DFT results

rVV10 run on CAl4I6O (space group R3m) finished: formation energy from the elements = -0.7 eV/atom
DFT (r2SCAN) run on Ti4CuNi (space group P4/mmm, No. 123) finished: formation energy from the elements = -0.2 eV/atom
DFT (r2SCAN) run on BaGa6 (space group Cmcm) finished: formation energy from the elements = -0.3 eV/atom
DFT (LDA) run on RuCo5 (space group Cmmm, No. 65) (remark: doubtful: it includes the strain energy of another functional's geometry) finished: formation energy from the elements = 0.2 eV/atom
DFT-PBEsol run on Mn4FeNi3 (space group Pmmm) finished: formation energy from the elements = 0.1 eV/atom
DFT (r2SCAN) run on Ti6NbAl5 (space group Cmmm, No. 65) finished: formation energy from the elements = -0.4 eV/atom
DFT (LDA) run on Ir2CdGa (space group Fm-3m, No. 225) finished: formation energy from the elements = 0.0 eV/atom
LAK run on Sn4GaS8 (space group F-43m, No. 216) (remark: doubtful: it includes the strain energy of another functional's geometry) finished: formation energy from the elements = -0.4 eV/atom
DFT-PBEsol run on Ni2PdIn2 (space group P3m1, No. 156) finished: formation energy from the elements = -0.2 eV/atom
hybrid DFT (HSE06) run on In5AlN3Sb3 (space group P3m1) (remark: doubtful: it includes the strain energy of another functional's geometry) finished: formation energy from the elements = 0.1 eV/atom
DFT (LDA) run on Ag2Ge3 (space group P63/mmc, No. 194) (remark: doubtful: it includes the strain energy of another functional's geometry) finished: formation energy from the elements = 0.3 eV/atom
PET-OMat-S (machine-learned potential) run on Co4ZnIn3 (space group P4/mmm, No. 123) finished: formation energy from the elements = 0.1 eV/atom
BEEF-vdW run on Co3Ga2SnGe (space group C2/c, No. 15), ferromagnetic configuration (remark: doubtful: it includes the strain energy of another functional's geometry) finished: formation energy from the elements = -0.1 eV/atom
RPA@r2SCAN run on InB3P4 (space group Cm, No. 8) finished: formation energy from the elements = 0.1 eV/atom
DFT-PBEsol run on Sc3PtNi2 (space group P4/mmm, No. 123) finished: formation energy from the elements = -0.7 eV/atom
DFT-PBEsol run on Hf3Co3GeSi2 (space group P-6) finished: formation energy from the elements = -0.8 eV/atom